DFT results

Formula  Symmetry  Case  Method  Formation energy [eV]
Mg$_{2}$CdZn$_{2}$O$_{5}$  R3m  neutral Cd-on-Mg antisite defect (site 2 of 2), 30-atom supercell, referenced to the pure elements  SevenNet-0 (machine-learned potential)  3.3